Compound; Case; Method; Remark; Result
an interstitial H2 molecule in amorphous In-Ga-Zn oxide (In:Ga:Zn = 5:1:3); mean over sites beside voids; r²SCAN + transition-state theory; "a learned potential made the glass; not checked against measurements"; "log10 of the lowest-energy-barrier H2 hop rate per second at 100 °C (charge 0) -2.7; log10 of the lowest-energy-barrier H2 hop rate per second at 250 °C (charge 0) 1.6; log10 of the lowest-energy-barrier H2 hop rate per second at 400 °C (charge 0) 4.0"
interstitial H in non-crystalline In-Zn oxide of metal ratio In:Zn = 1:1; mean over sites; HSE06 (relaxed in HSE06) + transition-state theory with r²SCAN prefactors; "a learned potential made the glass; not checked against measurements; leaves out hops that are too fast for the theory, which lowers the mean"; log10 proton-transfer rate constant (s⁻¹) at 400 °C, O–H···O → O···H–O, lowest-barrier hop, q = +1 8.1
interstitial hydrogen in amorphous indium tin zinc oxide (In:Sn:Zn = 3:1:2); mean over sites; DD-PBE0 + transition-state theory with r²SCAN prefactors; "a learned potential made the glass; not checked against measurements"; "log10 proton-transfer rate constant (s⁻¹) at 100 °C, O–H···O → O···H–O, lowest-barrier hop, q = +1 5.8; log10 proton-transfer rate constant (s⁻¹) at 250 °C, O–H···O → O···H–O, lowest-barrier hop, q = +1 7.8; log10 proton-transfer rate constant (s⁻¹) at 400 °C, O–H···O → O···H–O, lowest-barrier hop, q = +1 8.9"
interstitial O in non-crystalline In-Zn oxide of metal ratio In:Zn = 1:2; mean over sites; HISS + transition-state theory with r²SCAN prefactors; "a learned potential made the glass; not checked against measurements; it may sooner change its charge at some sites; a lower hop is often missed"; "log10 Γ for the lowest-barrier hop of the extra oxide ion, Γ in s⁻¹, q = -2, 100 °C 1.5; log10 Γ for the lowest-barrier hop of the extra oxide ion, Γ in s⁻¹, q = -2, 250 °C 4.9; log10 Γ for the lowest-barrier hop of the extra oxide ion, Γ in s⁻¹, q = -2, 400 °C 6.8"
F interstitial in amorphous Ga2O3; mean over sites; HSE06 (relaxed in HSE06) + transition-state theory with r²SCAN prefactors; "a learned potential made the glass; not checked against measurements; a lower hop is often missed; one hop doesn't show how mobile it is"; "log₁₀ of the minimum-barrier F site-to-site hop rate (per s), charge -1, at 100 °C -0.5; log₁₀ of the minimum-barrier F site-to-site hop rate (per s), charge -1, at 250 °C 3.4; log₁₀ of the minimum-barrier F site-to-site hop rate (per s), charge -1, at 400 °C 5.5"
V_O containing one H in amorphous In_1Sn_1Zn_1O_x; mean over sites; HISS + transition-state theory with r²SCAN prefactors; "a learned potential made the glass; not checked against measurements; in r2SCAN it would probably ionise first at some sites"; "log10(k/s⁻¹) for the lowest-barrier M–H → hydroxyl conversion at 100 °C, q = +1 -4.8; log10(k/s⁻¹) for the lowest-barrier M–H → hydroxyl conversion at 250 °C, q = +1 0.3; log10(k/s⁻¹) for the lowest-barrier M–H → hydroxyl conversion at 400 °C, q = +1 3.3"
O vacancy binding two H atoms in amorphous In-Ga-Zn-O (In:Ga:Zn = 1:3:6); mean over sites; HSE06 (relaxed in HSE06) + transition-state theory with r²SCAN prefactors; "a learned potential made the glass; not checked against measurements; a larger cell would probably lower r2SCAN's barrier at some sites"; "lg of the lowest-barrier 2 metal–H → H2 rate in s⁻¹, 0 charge state, 100 °C -2.5; lg of the lowest-barrier 2 metal–H → H2 rate in s⁻¹, 0 charge state, 250 °C 2.0; lg of the lowest-barrier 2 metal–H → H2 rate in s⁻¹, 0 charge state, 400 °C 4.5"